Computed values

According to r2SCAN, GeRu5Ta2 in #55 has an average Bader charge of Ta of 1.45 e, an average Bader charge of Ru of -0.60 e and an average Bader charge of Ge of 0.09 e.

According to r2SCAN, AgGa2Y2 in #12 has an average Bader charge of Y of 1.62 e, an average Bader charge of Ag of -1.02 e and an average Bader charge of Ga of -1.12 e.

According to r²SCAN+rVV10, Cl15FeZr6 in #229 has a K/G of 1.68, a P-wave velocity VP of 4.36 km s⁻¹, a transverse acoustic velocity of 2.51 km s⁻¹, an average sound velocity of 2.79 km s⁻¹, a Debye temperature TD of 288 K and a glass limit of κ_lat of 0.63 W/mK.

At the r2SCAN level, LiBH3 in C2/m shows a mean Bader atomic volume of lithium of 3.5 Å³, a mean Bader atomic volume of boron of 5.7 Å³ and a mean Bader atomic volume of hydrogen of 9.0 Å³.

According to r2SCAN, Ca2CdF8Sr in #47 has an n-type DOS effective mass of 0.67 m₀, an effective density of states in the conduction band at 300 K of 1.4e+19 cm^-3, a spacing of the two lowest CBs of 2.60 eV, an effective hole mass of 6.0 m₀, a hole DOS effective mass of 7.6 m₀ and a 300 K effective density of valence-band states NV of 5.2e+20 cm^-3.

At the r2SCAN level, In2MgZr9 in #123 shows a real part ε1 of the complex permittivity for 633 nm light of -4.7 and an imaginary relative permittivity (2nk) at 633 nm of 20.

According to r2SCAN, Ga2Hf2Ru in #127 has an unsigned quadrupole coupling constant (QCC) of Ru of 124 MHz, a highest zero-field quadrupole resonance frequency of the Ru nuclei of 37.3 MHz, a Vzz at the Ga nucleus of 1.77 ×10²¹ V/m², an EFG asymmetry parameter η at the Ga site of 0.70, an unsigned quadrupole coupling constant (QCC) of Ga of 7.31 MHz and a highest zero-field quadrupole resonance frequency of the Ga nuclei of 3.94 MHz.

At the r2SCAN level, Ca2RuZn3 in #166 shows a bulk elastic modulus of 77 GPa.

According to r2SCAN, CrHf3S6 in #148 has a (ρλ)_max (worst transport axis) of 506 ×10⁻¹⁶ Ω m².

According to r2SCAN, La4MgRu in #216 has a spectral reflectance R(λ) at 450 nm of 58 %, a spectral reflectance R(λ) at 550 nm of 61 %, a spectral reflectance R(λ) at 633 nm of 64 % and a spectral reflectance R(λ) at 650 nm of 64 %.

According to r²SCAN+rVV10, C7H8BrCuNO in #2 has a Vzz at the Br nucleus of 26.5 ×10²¹ V/m², an EFG asymmetry parameter η at the Br site of 0.18, an unsigned quadrupole coupling constant (QCC) of Br of 197 MHz and a highest zero-field quadrupole resonance frequency of the Br nuclei of 99.3 MHz.

According to HSE06, AlCl4Hg in #2 has a computed minimum direct band gap of 3.95 eV, a computed SOC-corrected band gap of 3.84 eV and a computed smallest direct gap including spin–orbit coupling (SOC) of 3.95 eV.

According to r²SCAN+rVV10, Br4Cl3SeY3 in #156 has an average Bader charge of Y of 2.08 e, an average Bader charge of Se of -1.18 e, an average Bader charge of Br of -0.71 e and an average Bader charge of Cl of -0.74 e.

At the r²SCAN+rVV10 level, C12H24N2O6S2V in #1 shows a volume of 8.8 Å³/atom.

According to r2SCAN, MgSrZn2 in #62 has a second-order elastic constant C11 of 52.6 GPa, a second-order elastic constant C12 of 33.7 GPa, a second-order elastic constant C13 of 21.8 GPa, a second-order elastic constant C22 of 58.6 GPa, a second-order elastic constant C23 of 30.3 GPa and a second-order elastic constant C33 of 60.9 GPa.

At the r2SCAN level, V6Cr2Ga in C2/m shows a density of electronic states at εF of 0.88 per eV per atom.

According to r2SCAN, O12Te3Tl2U in #166 has a PDOS(EF) of thallium 6s orbitals per eV per atom of Tl of 0.005, a PDOS(EF) of thallium 6p orbitals per eV per atom of Tl of 0.013, a PDOS(EF) of uranium 6d orbitals per eV per atom of U of 0.045, a PDOS(EF) of uranium 5f orbitals per eV per atom of U of 0.33, a PDOS(EF) of tellurium 5s orbitals per eV per atom of Te of 0.16 and a PDOS(EF) of tellurium 5p orbitals per eV per atom of Te of 0.016.

At the r2SCAN level, CrMg2N4Ti in #10 shows an E_f of -1.19 eV atom⁻¹.

At the r2SCAN level, ordered Hf0.5Ti0.5Zn2 in #216 shows a CIELAB lightness L* of 78, a CIELAB a* of 3, a CIE b* of 5 and a chroma in the CIE L*a*b* colour space of 6.

According to r2SCAN, FeNi3P2 in #72 has a CIELAB lightness L* of 77, a CIELAB a* of 0.00, a CIE b* of 5 and a chroma in the CIE L*a*b* colour space of 5.

According to r²SCAN+U, Ni2O8Rh3 in #12 has a Vzz at the Ni nucleus of 3.70 ×10²¹ V/m², an EFG asymmetry parameter η at the Ni site of 0.05, an unsigned quadrupole coupling constant (QCC) of Ni of 14.5 MHz and a highest zero-field quadrupole resonance frequency of the Ni nuclei of 7.25 MHz.

At the r2SCAN level, Ba4Zn in #139 shows a shortest Ba–Zn bond length of 3.55 angstrom and a nearest-neighbour Ba–Ba distance of 3.80 angstrom.

At the HSE06 level, C11H15N3O3 in P-1 shows a computed minimum direct band gap of 3.80 eV and a computed SOC-corrected band gap of 3.80 eV.

At the r2SCAN level, SSe2Y3 in #164 shows an average Bader charge of Y of 1.70 e, an average Bader charge of Se of -1.65 e and an average Bader charge of S of -1.79 e.